{"formula": "cubic yttrium sesquioxide", "sg": "Ia3̄", "case": "point defect Asᵢ, optimal growth conditions for doping, As at 0 eV on a chemical-potential scale where the pure element is 0", "xc": "r²SCAN with HSE06 band edges", "remark": "a lower state may be missing; not checked against measurements", "formation energy in the +2 charge state with the Fermi level at the valence band maximum [eV]": -0.72, "formation energy in the +1 charge state with the Fermi level at the valence band maximum [eV]": 1.63, "formation energy in the 0 charge state with the Fermi level at the valence band maximum [eV]": 5.57, "formation energy in the -1 charge state with the Fermi level at the valence band maximum [eV]": 8.67, "formation energy in the -2 charge state with the Fermi level at the valence band maximum [eV]": 12.75, "formation energy in the -3 charge state with the Fermi level at the valence band maximum [eV]": 16.65}
{"formula": "SrTiO₃(001) (tetragonal phase, TiO₂ termination, no adsorbates)", "case": "etch step COF2(g) → COF (on 1 O and 1 Ti) + F (on 1 Ti) (COF2 breaking its C-F bond), A = 1.21 nm² per surface cell", "xc": "r²SCAN+rVV10", "zero-point contribution to the reaction energy, referenced to the separated reactants and taken to the product [eV]": 0.08}
{"formula": "cobalt disilicide", "sg": "Fm3̄m", "case": "isolated 0.61 nm thick (111) slab, 6 atomic layers thick, terminated on each side by Si 0.77 Å above the next Co plane before relaxation, ordered top-side F adsorption at 8.2×10¹⁴ atoms/cm², [101̄] transport at 300 K", "xc": "RPBE on rescaled r²SCAN geometries", "remark": "not checked against measurements", "ballistic-limit G/W [G₀/nm]": 4.36, "ballistic Landauer conductance per cross-sectional area G/A [×10¹⁵ S/m²]": 0.543, "ballistic conductance per unit area relative to bulk": 0.694, "σ/σ_bulk in the constant relaxation time approximation with τ = τ_bulk": 0.628, "ballistic conductance ratio G/G_clean (same crystallographic direction)": 0.527}
{"formula": "an isolated pair of neutral Ni and Sb atoms", "case": "lowest electronic state found, positive if the Sb end is positive", "xc": "scalar-relativistic r²SCAN", "dipole at 0.3 Å internuclear separation [D]": -0.64, "dipole at 0.35 Å internuclear separation [D]": 0.98, "dipole at 0.4 Å internuclear separation [D]": 0.34, "dipole at 0.45 Å internuclear separation [D]": -0.39, "dipole at 0.5 Å internuclear separation [D]": -0.88, "dipole at 0.6 Å internuclear separation [D]": -1.40}
{"formula": "gadolinium-doped tetragonal HfO₂ (space group P42/nmc) with Gd on 6.25% of its cation sites and compensating vacancies on 1.56% of its O sites", "case": "lattice-matched to the polar phase's (111) plane under +2% biaxial strain, own minimum-energy orientation, cation disorder from a single Hf₃₀Gd₂O₆₃ SQS", "xc": "r²SCAN+rVV10", "remark": "the tetragonal cell is distorted, and is tetragonal only on average", "mass density [g/cm3]": 10.240, "effective phonon frequency of the polar modes [cm⁻¹]": 257}
{"formula": "hafnium(IV) oxide", "sg": "P4₂/nmc", "case": "point defect Cu_Hf", "xc": "HSE06", "remark": "this charge state isn't settled", "Cu–O nearest-neighbour bond length for charge +7 [angstrom]": 1.78, "Cu displacement from the ideal lattice site, charge state +7 [angstrom]": 0.96, "Cu–O nearest-neighbour bond length for charge +6 [angstrom]": 1.79, "Cu displacement from the ideal lattice site, charge state +6 [angstrom]": 0.87, "Cu–O nearest-neighbour bond length for charge -2 [angstrom]": 1.95, "Cu displacement from the ideal lattice site, charge state -2 [angstrom]": 0.32}
{"formula": "gas-phase dissociative ionization e⁻ + SiH3(iPr-amd) → SiH3 + iPr-amd⁺ (rearranged) + 2 e⁻", "case": "iPr-amd: N,N'-diisopropylacetamidinato", "xc": "r²SCAN-D4//ωB97X-D3(BJ)", "remark": "not checked against measurements", "Eth (thermochemical, 0 K) [eV]": 9.22}
{"formula": "bare a-InGaZnO₄", "case": "surface In atom (bonded to 4 O, and to O of the adsorbate; 1.1 Å below the adsorbate-free surface's top heavy atom) beside reacted HCOOH (split into CHO2 (on In and Zn) and H (on O)), surface concentration Γ = 0.86 nm⁻²", "xc": "r²SCAN on r²SCAN+rVV10 geometries", "remark": "one small patch, and a learned potential made the glass; other products may be lower", "Q_Bader of In (ground state) [e]": 1.92, "final-state Bader charge of In, including the core-hole charge [e]": 2.37}
{"formula": "BaPd2As2", "sg": "P4/mmm", "case": "r2SCAN structure", "xc": "PBEsol", "Fermi velocity averaged over the Fermi surface [×10⁵ m/s]": 7.52}
{"formula": "the gas-phase dissociative ionization e⁻ + Ni(MeCp)(OH) → Ni(MeCp)⁺ + OH + 2 e⁻", "xc": "PBE0-D3(BJ)//ωB97X-D3(BJ)", "remark": "not checked against measurements; a ground state's spin is unsure", "Eth (thermochemical, 0 K) [eV]": 10.64}
{"formula": "rutile TiO₂ supercell (8 formula units) containing 1 oxygen vacancy and 1 Be substituting for Ti", "case": "lowest-energy configuration found, relaxed to zero stress, space group P1, ideal rutile axes with a ≤ b, single domain at 0 K and constant strain", "xc": "r²SCAN+rVV10 with PBEsol's Born charges and ε∞", "remark": "this method missed its lab check; the cell is polar, so this may be a frozen ferroelectric's response; undoped rutile TiO2 comes out much too soft", "static relative permittivity εr (lowest principal value)": 39.3, "second-largest principal static dielectric constant": 49.7, "largest eigenvalue of the static dielectric tensor": 57.2}
{"formula": "a-GaZnO (Ga:Zn = 1:2)", "case": "15 O atoms (those within 4 Å of the defect) at an O vacancy holding one H (charge +1; as H on metal; the missing O was bonded to 4 Zn; nearest metals Zn at 1.8 Å, Zn at 2.0 Å, Zn at 2.5 Å, Zn at 3.0 Å and Ga at 3.0 Å)", "xc": "r²SCAN", "remark": "not checked against measurements; a learned potential made the glass; without the cell's charged background, about 0.2 eV higher per unit of positive charge", "site-averaged initial-state O 1s CLBE shift relative to the same sites without the defect [eV]": 0.02}